Calculated properties

When K1 La1 O6 Sn2 (No. 121) (under biaxial strain of -2.25% in the (001) plane, other dimensions fixed) is calculated with DFT (PBEsol), the electron band mass is 0.34 m_e.
When ordered CaW0.5Mo0.5O4 (No. 5) is calculated with GLLB-SC (remark: doubtful), the electron band mass is 7.23 m_e.
When hafnium germanate (HfGeO4) (No. 12) is calculated with rSCAN, the electron band mass is 0.48 m_e.
We ran LDA (VWN) on ordered Cd0.5Zn0.5S0.5Se0.5 (No. 25) and found that its electron band mass is 0.09 m_e.
We ran DFT (PBE) on Pb2SbNbO6 (Amm2) (+2.4% biaxial strain in the (001) plane) and found that its electron band mass is 0.67 m_e.
When NbNO (I41md) is calculated with GLLB-SC, the electron band mass is 0.54 m_e.
When Ge2 In2 O5 (No. 164) (using the Ge2Ga2O5 cell parameters) is calculated with rev-vdW-DF2 (remark: doubtful), the electron band mass is 0.20 m_e.
We ran DFT (PBE) on Cr1 La2 O6 (No. 121) (-1.5% isotropic strain within the (001) plane) (remark: doubtful) and found that its electron band mass is 1.47 m_e.